| compound | space group | system | theory | remark | result |
|---|---|---|---|---|---|
| 4H-SiC | P63mc | interstitial H next to interstitial O, 4H polytype, charge 0, spin 1/2, about C1 symmetry | DD-PBE0 on HSE06 geometries | this charge is never the stable one | spin population summed over all C atoms 0.29 electrons; spin population summed over all H atoms 0.01 electrons; spin population summed over all O atoms 0.01 electrons; spin population summed over all Si atoms 0.69 electrons |
| cubic diamond (C) | - | O$_\text{C}$, charge -1, spin 1/2, about Cs symmetry | r2SCAN on HSE06 geometries | - | spin population summed over all C atoms 0.91 electrons; spin population summed over all O atoms 0.09 electrons |
| monoclinic HfO$_2$ | - | C$_\text{O}$, charge -1, spin 1/2, on the O site with 4 Hf at a mean 2.20 Å, about C1 symmetry | DD-PBE0 on HSE06 geometries | this charge is never the stable one | spin population summed over all C atoms 0.69 electrons; spin population summed over all Hf atoms 0.12 electrons; spin population summed over all O atoms 0.18 electrons |
| diamond cubic Si | Fd$\bar{3}$m | Sb$_\text{Si}$–C$_\text{i}$ pair, charge +2, spin 1/2, about Cs symmetry | HSE06 hybrid DFT | - | spin population summed over all C atoms 0.55 electrons; spin population summed over all Sb atoms 0.00 electrons; spin population summed over all Si atoms 0.45 electrons |
| α-quartz SiO2 | P3221 | C on Si's site next to interstitial Cu, charge +2, spin 1/2, about C1 symmetry | r2SCAN on HSE06 geometries | - | spin population summed over all C atoms 0.00 electrons; spin population summed over all Cu atoms 0.66 electrons; spin population summed over all O atoms 0.34 electrons; spin population summed over all Si atoms 0.00 electrons |
| β-Si$_3$N$_4$ | - | C$_\text{i}$, charge 0, spin 1, about Cs symmetry | r2SCAN on HSE06 geometries | - | spin population summed over all C atoms 0.11 electrons; spin population summed over all N atoms 1.69 electrons; spin population summed over all Si atoms 0.20 electrons |
| HfZrO$_4$ | Pc | C$_\text{O}$–V$_\text{O}$ pair, polar orthorhombic phase, Hf and Zr in alternate (001) planes, charge -1, spin 1/2, on the O site with 1 Hf and 2 Zr at a mean 2.11 Å and the O site with 2 Hf and 2 Zr at a mean 2.19 Å, about C1 symmetry | HSE06 hybrid DFT | this charge is never the stable one | spin population summed over all C atoms 0.06 electrons; spin population summed over all Hf atoms 0.17 electrons; spin population summed over all O atoms 0.28 electrons; spin population summed over all Zr atoms 0.48 electrons |